Q: What does HSE06 (partly with r²SCAN force constants) + T-matrix and Boltzmann transport give for carbon replacing hafnium (CHf) in m-hafnium oxide (1E20 defects/cm3 of charge -4, C shifted off its lattice site (interstitial-like, adjacent vacancy), phonon scattering by carriers not included) (remark: the same calculation in r2SCAN missed its lab check on dopants that give free carriers; the host's anharmonic force constants fit less well than usual)?
A: The mean phonon-defect scattering rate from the mass change alone (1.5 THz) is 0.84 ns⁻¹, the mean phonon-defect scattering rate from the mass change alone (2 THz) is 2.5 ns⁻¹, the mean phonon-defect scattering rate from the mass change alone (3 THz) is 14 ns⁻¹, the mean phonon-defect scattering rate from the mass change alone (4 THz) is 38 ns⁻¹, the mean phonon-defect scattering rate from the mass change alone (6 THz) is 53 ns⁻¹ and the mean phonon-defect scattering rate from the mass change alone (8 THz) is 17 ns⁻¹.

Task: estimate the r²SCAN + T-matrix and Boltzmann transport result for carbon replacing aluminum (CAl) in alpha-alumina (space group R-3c) (neutral, off-center C, 1 unpaired electron, defect concentration 1×10²⁰ cm⁻³) (remark: this method missed its lab check; leaves out scattering by the defect's spin or reorientation).
Answer: mean phonon-defect scattering rate from the mass change alone (2 THz) 0.021 ns⁻¹, mean phonon-defect scattering rate from the mass change alone (3 THz) 0.11 ns⁻¹, mean phonon-defect scattering rate from the mass change alone (4 THz) 0.35 ns⁻¹, mean phonon-defect scattering rate from the mass change alone (6 THz) 2.1 ns⁻¹, mean phonon-defect scattering rate from the mass change alone (8 THz) 9.9 ns⁻¹ and mean phonon-defect scattering rate from the mass change alone (12 THz) 17 ns⁻¹

Q: What does PBEsol (partly with r²SCAN force constants) + T-matrix and Boltzmann transport give for Fe on Ga's site in β-Ga2O3 (space group C2/m) (octahedral Ga site, charge +2, 3 unpaired electrons, no free-carrier scattering, 1e20 defects/cm³) (remark: the same calculation in r2SCAN missed its lab check on dopants that give free carriers; leaves out scattering by the defect's spin or reorientation; the change in the bonds probably reaches beyond the atoms calculated; sensitive to a small gap between the defect's levels)?
A: The mean phonon-defect scattering rate from the mass change alone (1.5 THz) is 0.019 ns⁻¹, the mean phonon-defect scattering rate from the mass change alone (2 THz) is 0.075 ns⁻¹, the mean phonon-defect scattering rate from the mass change alone (3 THz) is 0.33 ns⁻¹, the mean phonon-defect scattering rate from the mass change alone (4 THz) is 2.7 ns⁻¹ and the mean phonon-defect scattering rate from the mass change alone (6 THz) is 3.5 ns⁻¹.

Q: What does r²SCAN + T-matrix and Boltzmann transport give for Er on In's site in zinc-blende InP (space group F-43m) (neutral, 1e20 defects/cm³) (remark: this method missed its lab check)?
A: The mean phonon-defect scattering rate from the mass change alone (0.5 THz) is 0.012 ns⁻¹, the mean phonon-defect scattering rate from the mass change alone (1 THz) is 0.32 ns⁻¹, the mean phonon-defect scattering rate from the mass change alone (1.5 THz) is 6.6 ns⁻¹, the mean phonon-defect scattering rate from the mass change alone (2 THz) is 16 ns⁻¹ and the mean phonon-defect scattering rate from the mass change alone (3 THz) is 8.6 ns⁻¹.

Task: estimate the PBEsol (partly with r²SCAN force constants) + T-matrix and Boltzmann transport result for beryllium replacing carbon (BeC) in 3C-silicon carbide (1E20 defects/cm3 of charge +4, Be shifted off its lattice site (interstitial-like, adjacent vacancy), phonon scattering by carriers not included) (remark: the same calculation in r2SCAN missed its lab check on dopants that give free carriers; from a small supercell, whose images affect the defect strongly).
Answer: mean phonon-defect scattering rate from the mass change alone (2 THz) 0.00084 ns⁻¹, mean phonon-defect scattering rate from the mass change alone (3 THz) 0.0044 ns⁻¹, mean phonon-defect scattering rate from the mass change alone (4 THz) 0.015 ns⁻¹, mean phonon-defect scattering rate from the mass change alone (6 THz) 0.084 ns⁻¹, mean phonon-defect scattering rate from the mass change alone (8 THz) 0.38 ns⁻¹ and mean phonon-defect scattering rate from the mass change alone (12 THz) 0.41 ns⁻¹

Q: What does PBEsol (partly with r²SCAN force constants) + T-matrix and Boltzmann transport give for beryllium replacing zinc (BeZn) in ZnO (zinc oxide) (charge q = 0, n<sub>def</sub> = 1×10²⁰ cm⁻³) (remark: the same calculation in r2SCAN missed its lab check; the longest shear waves are probably too slow)?
A: The mean phonon-defect scattering rate from the mass change alone (0.5 THz) is 0.0091 ns⁻¹ and the mean phonon-defect scattering rate from the mass change alone (1 THz) is 0.13 ns⁻¹.

Task: estimate the r²SCAN + T-matrix and Boltzmann transport result for cadmium replacing aluminum (CdAl) in AlN (aluminum nitride) (q = -1, n<sub>def</sub> = 1 × 10²⁰ cm⁻³, no scattering by free carriers) (remark: this method missed its lab check on dopants that give free carriers).
Answer: mean phonon-defect scattering rate from the mass change alone (2 THz) 1.6 ns⁻¹, mean phonon-defect scattering rate from the mass change alone (3 THz) 13 ns⁻¹, mean phonon-defect scattering rate from the mass change alone (4 THz) 110 ns⁻¹, mean phonon-defect scattering rate from the mass change alone (6 THz) 160 ns⁻¹, mean phonon-defect scattering rate from the mass change alone (8 THz) 59 ns⁻¹ and mean phonon-defect scattering rate from the mass change alone (12 THz) 68 ns⁻¹

Q: What does r²SCAN + T-matrix and Boltzmann transport give for chlorine replacing oxygen (ClO) in wurtzite beryllium oxide (space group P6<sub>3</sub>mc) (q = +1, n<sub>def</sub> = 1 × 10²⁰ cm⁻³, no scattering by free carriers) (remark: this method missed its lab check on dopants that give free carriers)?
A: The mean phonon-defect scattering rate from the mass change alone (3 THz) is 0.26 ns⁻¹, the mean phonon-defect scattering rate from the mass change alone (4 THz) is 0.92 ns⁻¹, the mean phonon-defect scattering rate from the mass change alone (6 THz) is 7.3 ns⁻¹, the mean phonon-defect scattering rate from the mass change alone (8 THz) is 45 ns⁻¹, the mean phonon-defect scattering rate from the mass change alone (12 THz) is 47 ns⁻¹ and the mean phonon-defect scattering rate from the mass change alone (16 THz) is 55 ns⁻¹.

Task: estimate the PBEsol (partly with r²SCAN force constants) + T-matrix and Boltzmann transport result for Sn on P's site in zinc-blende AlP (space group F-43m) (charge -1, no free-carrier scattering, 1e20 defects/cm³) (remark: the same calculation in r2SCAN missed its lab check on dopants that give free carriers).
Answer: mean phonon-defect scattering rate from the mass change alone (1 THz) 0.55 ns⁻¹, mean phonon-defect scattering rate from the mass change alone (1.5 THz) 4.4 ns⁻¹, mean phonon-defect scattering rate from the mass change alone (2 THz) 32 ns⁻¹, mean phonon-defect scattering rate from the mass change alone (3 THz) 120 ns⁻¹, mean phonon-defect scattering rate from the mass change alone (4 THz) 47 ns⁻¹ and mean phonon-defect scattering rate from the mass change alone (6 THz) 38 ns⁻¹

Q: What does HSE06 (partly with r²SCAN force constants) + T-matrix and Boltzmann transport give for As on Si's site in diamond cubic Si (space group Fd-3m) (charge +1, no free-carrier scattering, 1e20 defects/cm³) (remark: the same calculation in r2SCAN missed its lab check on dopants that give free carriers)?
A: The mean phonon-defect scattering rate from the mass change alone (1 THz) is 0.079 ns⁻¹, the mean phonon-defect scattering rate from the mass change alone (1.5 THz) is 0.48 ns⁻¹, the mean phonon-defect scattering rate from the mass change alone (2 THz) is 2.0 ns⁻¹, the mean phonon-defect scattering rate from the mass change alone (3 THz) is 42 ns⁻¹, the mean phonon-defect scattering rate from the mass change alone (4 THz) is 83 ns⁻¹ and the mean phonon-defect scattering rate from the mass change alone (6 THz) is 40 ns⁻¹.

Q: What does HSE06 (partly with r²SCAN force constants) + T-matrix and Boltzmann transport give for substitutional bismuth (BiC) in diamond (carbon) (q = +1, n<sub>def</sub> = 1 × 10²⁰ cm⁻³, no scattering by free carriers) (remark: the same calculation in r2SCAN missed its lab check on dopants that give free carriers; from a small supercell, whose images affect the defect strongly)?
A: The mean phonon-defect scattering rate from the mass change alone (4 THz) is 39 ns⁻¹, the mean phonon-defect scattering rate from the mass change alone (6 THz) is 1600 ns⁻¹, the mean phonon-defect scattering rate from the mass change alone (8 THz) is 200 ns⁻¹, the mean phonon-defect scattering rate from the mass change alone (12 THz) is 73 ns⁻¹, the mean phonon-defect scattering rate from the mass change alone (16 THz) is 54 ns⁻¹ and the mean phonon-defect scattering rate from the mass change alone (24 THz) is 75 ns⁻¹.

Task: estimate the r²SCAN + T-matrix and Boltzmann transport result for S on N's site in wurtzite GaN (space group P63mc) (charge +1, no free-carrier scattering, 1e20 defects/cm³) (remark: this method missed its lab check on dopants that give free carriers).
Answer: mean phonon-defect scattering rate from the mass change alone (1 THz) 0.0030 ns⁻¹, mean phonon-defect scattering rate from the mass change alone (1.5 THz) 0.015 ns⁻¹, mean phonon-defect scattering rate from the mass change alone (2 THz) 0.049 ns⁻¹, mean phonon-defect scattering rate from the mass change alone (3 THz) 0.27 ns⁻¹, mean phonon-defect scattering rate from the mass change alone (4 THz) 1.2 ns⁻¹ and mean phonon-defect scattering rate from the mass change alone (6 THz) 1.4 ns⁻¹

Task: estimate the PBEsol (partly with r²SCAN force constants) + T-matrix and Boltzmann transport result for calcium replacing silicon (CaSi) in zincblende GeSi (ordered model, q = -2, Ca relaxed off-site, without phonon–carrier scattering, n<sub>def</sub> = 1×10²⁰ cm⁻³) (remark: the same calculation in r2SCAN missed its lab check on dopants that give free carriers; from a small supercell, whose images affect the defect strongly; the real, disordered material conducts heat much less well; rough, as an atom is too loosely held to be harmonic).
Answer: mean phonon-defect scattering rate from the mass change alone (0.5 THz) 0.00033 ns⁻¹, mean phonon-defect scattering rate from the mass change alone (1 THz) 0.0058 ns⁻¹, mean phonon-defect scattering rate from the mass change alone (1.5 THz) 0.037 ns⁻¹, mean phonon-defect scattering rate from the mass change alone (2 THz) 0.22 ns⁻¹, mean phonon-defect scattering rate from the mass change alone (3 THz) 1.9 ns⁻¹ and mean phonon-defect scattering rate from the mass change alone (4 THz) 1.2 ns⁻¹

Task: estimate the PBEsol (partly with r²SCAN force constants) + T-matrix and Boltzmann transport result for arsenic replacing zinc (AsZn) in ZnInGaO<sub>4</sub> (indium gallium zinc oxide) (space group R3m) (ordered approximant, net defect charge +1 e, 1×10²⁶ defects/m³, e-ph scattering omitted) (remark: the same calculation in r2SCAN missed its lab check on dopants that give free carriers; the real, disordered material conducts heat much less well; rough, as it relaxed to another structure than r2SCAN's; that move may be an artifact of one k-point).
Answer: mean phonon-defect scattering rate from the mass change alone (0.5 THz) 0.00012 ns⁻¹, mean phonon-defect scattering rate from the mass change alone (1 THz) 0.0021 ns⁻¹, mean phonon-defect scattering rate from the mass change alone (1.5 THz) 0.012 ns⁻¹, mean phonon-defect scattering rate from the mass change alone (2 THz) 0.063 ns⁻¹, mean phonon-defect scattering rate from the mass change alone (3 THz) 1.2 ns⁻¹ and mean phonon-defect scattering rate from the mass change alone (4 THz) 3.6 ns⁻¹

Q: What does HSE06 (partly with r²SCAN force constants) + T-matrix and Boltzmann transport give for oxygen replacing antimony (OSb) in AlSb (aluminum antimonide) (1E20 defects/cm3 of charge -1, O relaxes away from the ideal site, phonon scattering by carriers not included) (remark: the same calculation in r2SCAN missed its lab check on dopants that give free carriers)?
A: The mean phonon-defect scattering rate from the mass change alone (0.5 THz) is 0.044 ns⁻¹, the mean phonon-defect scattering rate from the mass change alone (1 THz) is 0.70 ns⁻¹, the mean phonon-defect scattering rate from the mass change alone (1.5 THz) is 4.0 ns⁻¹, the mean phonon-defect scattering rate from the mass change alone (2 THz) is 16 ns⁻¹ and the mean phonon-defect scattering rate from the mass change alone (3 THz) is 72 ns⁻¹.

Q: What does HSE06 (partly with r²SCAN force constants) + T-matrix and Boltzmann transport give for chlorine replacing nitrogen (ClN) in BN (boron nitride) (space group F-43m) (q = +2, n<sub>def</sub> = 1 × 10²⁰ cm⁻³, no scattering by free carriers) (remark: the same calculation in r2SCAN missed its lab check on dopants that give free carriers; from a small supercell, whose images affect the defect strongly)?
A: The mean phonon-defect scattering rate from the mass change alone (3 THz) is 0.066 ns⁻¹, the mean phonon-defect scattering rate from the mass change alone (4 THz) is 0.23 ns⁻¹, the mean phonon-defect scattering rate from the mass change alone (6 THz) is 1.5 ns⁻¹, the mean phonon-defect scattering rate from the mass change alone (8 THz) is 6.6 ns⁻¹, the mean phonon-defect scattering rate from the mass change alone (12 THz) is 94 ns⁻¹ and the mean phonon-defect scattering rate from the mass change alone (16 THz) is 84 ns⁻¹.

Task: estimate the HSE06 (partly with r²SCAN force constants) + T-matrix and Boltzmann transport result for silicon replacing gallium (SiGa) in GaAs (gallium arsenide) (q = +1, n<sub>def</sub> = 1 × 10²⁰ cm⁻³, no scattering by free carriers) (remark: the same calculation in r2SCAN missed its lab check on dopants that give free carriers).
Answer: mean phonon-defect scattering rate from the mass change alone (0.5 THz) 0.0037 ns⁻¹, mean phonon-defect scattering rate from the mass change alone (1 THz) 0.066 ns⁻¹, mean phonon-defect scattering rate from the mass change alone (1.5 THz) 0.42 ns⁻¹, mean phonon-defect scattering rate from the mass change alone (2 THz) 2.6 ns⁻¹, mean phonon-defect scattering rate from the mass change alone (3 THz) 21 ns⁻¹ and mean phonon-defect scattering rate from the mass change alone (4 THz) 4.3 ns⁻¹

Task: estimate the PBEsol (partly with r²SCAN force constants) + T-matrix and Boltzmann transport result for F on As's site in cubic BAs (space group F-43m) (charge +1, 1 unpaired electron, F relaxed off the site, no free-carrier scattering, 1e20 defects/cm³) (remark: the same calculation in r2SCAN missed its lab check on dopants that give free carriers; leaves out scattering by the defect's spin or reorientation; from a small supercell, whose images affect the defect strongly).
Answer: mean phonon-defect scattering rate from the mass change alone (1.5 THz) 0.13 ns⁻¹, mean phonon-defect scattering rate from the mass change alone (2 THz) 0.40 ns⁻¹, mean phonon-defect scattering rate from the mass change alone (3 THz) 2.0 ns⁻¹, mean phonon-defect scattering rate from the mass change alone (4 THz) 7.8 ns⁻¹, mean phonon-defect scattering rate from the mass change alone (6 THz) 46 ns⁻¹ and mean phonon-defect scattering rate from the mass change alone (8 THz) 51 ns⁻¹

Task: estimate the r²SCAN + T-matrix and Boltzmann transport result for phosphorus replacing magnesium (PMg) in MgO (magnesium oxide) (q = +1, n<sub>def</sub> = 1 × 10²⁰ cm⁻³, no scattering by free carriers) (remark: this method missed its lab check on dopants that give free carriers).
Answer: mean phonon-defect scattering rate from the mass change alone (2 THz) 0.0070 ns⁻¹, mean phonon-defect scattering rate from the mass change alone (3 THz) 0.040 ns⁻¹, mean phonon-defect scattering rate from the mass change alone (4 THz) 0.15 ns⁻¹, mean phonon-defect scattering rate from the mass change alone (6 THz) 1.4 ns⁻¹, mean phonon-defect scattering rate from the mass change alone (8 THz) 15 ns⁻¹ and mean phonon-defect scattering rate from the mass change alone (12 THz) 4.8 ns⁻¹

Task: estimate the PBEsol (partly with r²SCAN force constants) + T-matrix and Boltzmann transport result for germanium replacing arsenic (GeAs) in InAs (indium arsenide) (q = -1, n<sub>def</sub> = 1 × 10²⁰ cm⁻³, no scattering by free carriers) (remark: the same calculation in r2SCAN missed its lab check on dopants that give free carriers; the change in the bonds probably reaches beyond the atoms calculated; the host's gap nearly or wholly closes in this functional).
Answer: mean phonon-defect scattering rate from the mass change alone (0.5 THz) 3.1e-05 ns⁻¹, mean phonon-defect scattering rate from the mass change alone (1 THz) 0.00092 ns⁻¹, mean phonon-defect scattering rate from the mass change alone (1.5 THz) 0.014 ns⁻¹ and mean phonon-defect scattering rate from the mass change alone (2 THz) 0.0087 ns⁻¹

Q: What does PBEsol (partly with r²SCAN force constants) + T-matrix and Boltzmann transport give for tantalum replacing silicon (TaSi) in β-silicon nitride (q = +1, n<sub>def</sub> = 1 × 10²⁰ cm⁻³, no scattering by free carriers) (remark: the same calculation in r2SCAN missed its lab check on dopants that give free carriers; this method makes the pure crystal's conductivity far too high)?
A: The mean phonon-defect scattering rate from the mass change alone (2 THz) is 8.1 ns⁻¹, the mean phonon-defect scattering rate from the mass change alone (3 THz) is 99 ns⁻¹, the mean phonon-defect scattering rate from the mass change alone (4 THz) is 400 ns⁻¹, the mean phonon-defect scattering rate from the mass change alone (6 THz) is 130 ns⁻¹, the mean phonon-defect scattering rate from the mass change alone (8 THz) is 79 ns⁻¹ and the mean phonon-defect scattering rate from the mass change alone (12 THz) is 66 ns⁻¹.

Task: estimate the HSE06 (partly with r²SCAN force constants) + T-matrix and Boltzmann transport result for Sn on Ga's site in zinc-blende GaSb (space group F-43m) (charge +1, no free-carrier scattering, 1e20 defects/cm³) (remark: the same calculation in r2SCAN missed its lab check on dopants that give free carriers).
Answer: mean phonon-defect scattering rate from the mass change alone (0.5 THz) 0.0086 ns⁻¹, mean phonon-defect scattering rate from the mass change alone (1 THz) 0.23 ns⁻¹, mean phonon-defect scattering rate from the mass change alone (1.5 THz) 5.3 ns⁻¹, mean phonon-defect scattering rate from the mass change alone (2 THz) 9.3 ns⁻¹ and mean phonon-defect scattering rate from the mass change alone (3 THz) 1.3 ns⁻¹

Q: What does r²SCAN + T-matrix and Boltzmann transport give for iron replacing indium (FeIn) in c-indium oxide (S6-symmetric In site, charge +2, 3 unpaired electrons, no free-carrier scattering, 1e20 defects/cm³) (remark: this method missed its lab check on dopants that give free carriers; leaves out scattering by the defect's spin or reorientation; the change in the bonds probably reaches beyond the atoms calculated)?
A: The mean phonon-defect scattering rate from the mass change alone (0.5 THz) is 0.0041 ns⁻¹, the mean phonon-defect scattering rate from the mass change alone (1 THz) is 0.062 ns⁻¹, the mean phonon-defect scattering rate from the mass change alone (1.5 THz) is 0.32 ns⁻¹, the mean phonon-defect scattering rate from the mass change alone (2 THz) is 1.1 ns⁻¹, the mean phonon-defect scattering rate from the mass change alone (3 THz) is 10 ns⁻¹ and the mean phonon-defect scattering rate from the mass change alone (4 THz) is 23 ns⁻¹.

Task: estimate the PBEsol (partly with r²SCAN force constants) + T-matrix and Boltzmann transport result for B on Ge's site in diamond-cubic Ge (space group Fd-3m) (charge -1, no free-carrier scattering, 1e20 defects/cm³) (remark: the same calculation in r2SCAN missed its lab check on dopants that give free carriers; from a small supercell, whose images affect the defect strongly; the host's gap nearly or wholly closes in this functional).
Answer: mean phonon-defect scattering rate from the mass change alone (0.5 THz) 0.0098 ns⁻¹, mean phonon-defect scattering rate from the mass change alone (1 THz) 0.16 ns⁻¹, mean phonon-defect scattering rate from the mass change alone (1.5 THz) 1.1 ns⁻¹, mean phonon-defect scattering rate from the mass change alone (2 THz) 6.1 ns⁻¹, mean phonon-defect scattering rate from the mass change alone (3 THz) 32 ns⁻¹ and mean phonon-defect scattering rate from the mass change alone (4 THz) 8.5 ns⁻¹